Calculations on the elementary step CNH₂* → CNH* + H* on the N-terminated (101̄1) surface of ε-phase TaN with harmonic transition-state theory on optB88-vdW//rev-vdW-DF2 (remark: the same calculation in rev-vdW-DF2 missed its lab check on barriers) yield a log10 k_fwd (s⁻¹) at 200 °C of 2.0, a log10 k_fwd (s⁻¹) at 300 °C of 3.9, a log10 k_fwd (s⁻¹) at 400 °C of 5.2 and a log10 of the reverse rate constant in s⁻¹ at 300 °C, per site at unit coverages of -3.9.

With G0W0@PBEsol on r2SCAN+rVV10 geometries, we obtain for rutile-phase TiO₂ ((101) thin film commensurately strained to IrO₂, film space group P21/c) (remark: not checked against measurements) a theoretical E_gap of 3.5 eV.

Calculations on the gas-phase dissociative electron attachment e⁻ + AlMe(OH)2 → Al(OH)2 + CH3⁻ with PBE0-D3(BJ)//ωB97X-D3(BJ) (remark: not checked against measurements) yield a thermochemical onset at 0 K of 3.52 eV.

With r2SCAN+rVV10, we obtain for the etch step Cl2(g) → Cl (near the surface, with no covalent bond to it) + Cl (on a further Si), with none of the surface's bonds parted (the first reaction of Cl2 near the Si-Ge back bond of (*Ge)SiCl3; once the site has reacted with 2 Cl2; Ge in place of three of the site's Si neighbours) on Si(100)-(2×1) passivated with one Cl per dimer atom (two per dimer) (1.18 nm² surface cell) (remark: includes the strain of a crowded layer) a ZPE correction to the activation energy from the adsorbed state of -0.01 eV, a zero-point vibrational energy correction to the TS energy, with separated reactants as the zero of energy of 0.00 eV and a zero-point energy change upon adsorption prior to reaction of 0.01 eV.

With RPBE//r2SCAN+rVV10, we obtain for the reaction Mg(C5H5)2(g) + H* → MgC5H5* + C5H6(g) (exchange with a surface group; the molecule's C atom bonds to the surface group's H atom, and the rest of the molecule stays on the surface) at a surface N atom on H-terminated Al₀.₂₅Ga₀.₇₅N(0001̄) (θ_H = 0.75 ML, cell area 1.04 nm²) (remark: not checked against measurements; crowded by its periodic images; one random arrangement of the alloy) an activation barrier relative to an intermediate of 1.24 eV, a transition state energy with respect to the isolated reactants of 1.76 eV and a backward barrier from an intermediate of 0.24 eV.

With scalar-relativistic PBE0, we obtain for a single gas-phase pair of neutral Pd and Xe atoms (lowest electronic state found, head-on collision, vs. center-of-mass energy) (remark: not checked against measurements) an apsis of the collision at 1000 eV of 0.724 angstrom and an apsis of the collision at 3000 eV of 0.523 angstrom.

With DFT (LDA), we obtain for Ge-doped antipolar orthorhombic Pbca ZrO₂ with 6.25% of the cation sites occupied by Ge (εxx = εyy = -1% referred to the polar phase's (001) plane, this phase's own lowest-energy orientation, one SQS realization, Zr₃₀Ge₂O₆₄) (remark: not checked against measurements) an energy above the polar Pca2_1 film of 0.1 meV per formula unit.

With transition-state theory on rev-vdW-DF2//r2SCAN+rVV10, we obtain for the reaction SiH3Cl(g) → SiH3* + Cl* (dissociative adsorption) at the two atoms of one dimer (bare Ge and bare Ge) on otherwise hydrogen-terminated Si(001) 2x1 surface (2.36 nm² surface cell) (remark: r2SCAN+rVV10 missed its lab check on barriers) a log10 of the surface reaction rate constant in s⁻¹, starting from the adsorbed state, at 800 °C of 9.8 and a log10 of the surface reaction rate constant in s⁻¹, starting from the adsorbed state, at 1000 °C of 10.1.